| Formula | System | Theory | Remark | Result |
|---|---|---|---|---|
| a-InGaZnO (In:Ga:Zn = 2:1:2) | O atom (neighbours Zn at 1.95 Å (which has 4 O), Zn at 2.09 Å (4 O), In at 2.15 Å (5 O), Zn at 2.16 Å (4 O); 2.66 Å from the defect) at interstitial H (charge 0; as H on metal; nearest metals Zn at 1.7 Å, Ga at 3.0 Å, Zn at 3.4 Å, In at 3.4 Å and In at 3.5 Å) | LAK on r²SCAN geometries | a learned potential made the glass; the structure isn't a minimum in HSE06; this form is never the stable one in HSE06 | Fermi contact coupling A_iso of ¹⁷O -49.9 MHz; oxygen-17 principal hyperfine parameter A of smallest magnitude -31.5 MHz; ¹⁷O hyperfine coupling A_yy (intermediate-magnitude principal value) -32.0 MHz; largest-magnitude principal value of the ¹⁷O hyperfine tensor -86.1 MHz |
| bare amorphous InGaZnO4 | surface In atom (bonded to 4 O, and to F of the adsorbate; 1.2 Å below the adsorbate-free surface's top heavy atom) beside intact adsorbed SiF4, coverage 0.86 per nm² | r²SCAN ΔSCF on r²SCAN+rVV10 geometries | its lab check passed, but had no case like this; one small patch, and a learned potential made the glass | In 3d5/2 binding energy shift relative to the substrate peak 0.51 eV; initial-state part of BE(In 3d5/2) − BE(substrate In 3d5/2) 0.28 eV; In 3d5/2 XPS shift due to final-state effects, measured from the substrate's own peak 0.23 eV |
| a-InGaZnO (In:Ga:Zn = 1:3:2) | O atom (bonded to 2 Ga and 1 Zn; 2.99 Å from the defect) at interstitial H (charge +1; as a hydroxyl; nearest metals Zn at 2.2 Å, Zn at 2.4 Å, Ga at 2.4 Å, Zn at 2.5 Å and Zn at 2.5 Å) | LAK on r²SCAN geometries | such values missed their lab check; a learned potential made the glass | nuclear quadrupole coupling constant C_Q of ¹⁷O 3.69 MHz |
| gas-phase dissociation Mo(EtCp)(CO)(NO)⁻ → Mo(EtCp)(NO)⁻ + CO | - | ωB97M-V//ωB97X-D3(BJ) | not checked against measurements; far from the other functionals; the double hybrid and the other functionals disagree | ΔE_diss(0 K) 2.08 eV |